First-principles data

Calculations on Ni2Rh2Pd [Immm] with HSEsol yield an average DOS within approximately ±0.4 eV of the Fermi level of 0.525 states/eV per atom, a spin polarization near the Fermi level of -37.33 % and a largest atomic spin magnetic moment of 1.190 Bohr magnetons.

With r2SCAN+SOC, we obtain for a neutral vacant C site (site 5 of 7) in Hf₄Zr₃C₇ [R3m] (supercell size: 42 atoms) an average DOS within approximately ±0.4 eV of the Fermi level of 0.139 states/eV per atom.

Calculations on a La-for-Sc substitution in Sc₂IrNi₃ [R3̄m] (1 of 8 replaced) with hybrid DFT (HSE06) yield an average DOS within approximately ±0.4 eV of the Fermi level of 0.573 states/eV per atom.

Calculations on a neutral vacant Pd site (next to 2 Ni, 2 Pd and 6 Si) in IrPd₃Ni₄Si₈ [Cm] (supercell size: 32 atoms) with hybrid DFT (HSE06) yield an average DOS within approximately ±0.4 eV of the Fermi level of 0.219 states/eV per atom.

Calculations on a neutral vacant Al site (next to 10 Al and 2 Ti) in TiAl₇ [Fm3̄m] (supercell size: 32 atoms) with HSEsol yield an average DOS within approximately ±0.4 eV of the Fermi level of 0.485 states/eV per atom.

With SCAN+rVV10, we obtain for a Ca-for-La substitution (next to 4 Pd and 8 Si) in La₂PdSi₃ [Fmmm] (1 of 8 replaced) an average DOS within approximately ±0.4 eV of the Fermi level of 0.391 states/eV per atom.

Calculations on an Au-for-Ag substitution (site 3 of 3) in CoAg [P3̄m1] (dopant: Au, 16.7%) with TM yield an average DOS within approximately ±0.4 eV of the Fermi level of 0.746 states/eV per atom, a spin polarization near the Fermi level of -60.27 %, a total magnetization of the cell of 10.12 Bohr magnetons and a largest atomic spin magnetic moment of 1.808 Bohr magnetons.

With HSE06+D3(BJ), we obtain for neutral antisite W on the Ta sublattice in TaNb₂WSe₈ [Pmm2] (supercell size: 48 atoms) an average DOS within approximately ±0.4 eV of the Fermi level of 0.330 states/eV per atom.

Calculations on a W-for-Ti substitution (site 1 of 3) in NbTi₅C₆ [P3̄m1] (1 of 20 replaced) with hybrid DFT (HSE06) yield an average DOS within approximately ±0.4 eV of the Fermi level of 0.192 states/eV per atom.

With MS0, we obtain for TaW₃Se₆Te₂ [P3m1] an average DOS within approximately ±0.4 eV of the Fermi level of 0.238 states/eV per atom.

Calculations on an Ir-for-Si substitution in pentatitanium trisilicide [P6₃/mcm] (1 of 12 replaced) with MS-PBEl yield an average DOS within approximately ±0.4 eV of the Fermi level of 0.732 states/eV per atom.

With r2SCAN+SOC, we obtain for a neutral Mo self-interstitial in MoPt₂Si₃ [Pmc2₁] (supercell size: 24 atoms) an average DOS within approximately ±0.4 eV of the Fermi level of 0.282 states/eV per atom.

With r2SCAN+rVV10, we obtain for the NiAs-type cobalt monoantimonide(112̄0) surface (3.8 Å thick film) an average DOS within approximately ±0.4 eV of the Fermi level of 0.808 states/eV per atom, a spin polarization near the Fermi level of -44.05 % and a largest atomic spin magnetic moment of 0.961 Bohr magnetons.

With TM, we obtain for zeta′-Au₅Sn an average DOS within approximately ±0.4 eV of the Fermi level of 0.285 states/eV per atom.

Calculations on Ti substituting for Nb in TaNbW2 [F-43m] (1 in 8) with r2SCAN+SOC yield an average DOS within approximately ±0.4 eV of the Fermi level of 0.741 states/eV per atom.

Calculations on a neutral Ca self-interstitial in Ca₆Mg₂N [Fm3̄m] (supercell size: 36 atoms) with rMS-RPBEl yield an average DOS within approximately ±0.4 eV of the Fermi level of 0.730 states/eV per atom.